DFT-HSE06 predicts that BaBi3Fe3TiO12 (R3) has a computed energy gap of 3.58 eV.
DFT-HSE06 gives the magnesium mercury selenide MgHg4Se5 (I-4m2, #119) a computed energy gap of 0.41 eV.
DFT-HSE06 predicts that the barium titanium oxide Ba2TiO4 (I4/mmm, #139) has a computed energy gap of 3.29 eV.
r2SCAN0 predicts that the calcium mercury oxide Ca26HgO27 (Fm-3m, #225) has a computed energy gap of 5.36 eV.